Simulation summary

[PBEsol on r²SCAN geometries] orthorhombic Si2Zr in No. 63, Li diffusing interstitially, with b the longest axis and c the shortest (remark: not checked against measurements): migration barrier (within the (010) plane) = 2.03 eV, upper bound on the migration barrier (in all three dimensions) = 3.85 eV, solution energy at the highest saddle (against bulk Li) = 2.94 eV